First-principles data

GGA-PBEsol run on monoclinic KLa2NbO6 [#12], +1% biaxial strain in the (001) plane finished: energy relative to the unstrained cell = 1.890 meV/atom, mean in-plane stress, positive in tension = 1.927 GPa